DFT results

- a-InGaZnO4 obtained at a quenching rate of 270 K ps⁻¹, Ga atom (bonded to 4 O at 1.81 to 1.94 Å), melt-quench model no. 5, without defects: LAK on r2SCAN geometries (remark: such values missed their lab check; a learned potential made the glass) ⁷¹Ga quadrupole coupling C_Q (eQV_zz/h) -24.5 MHz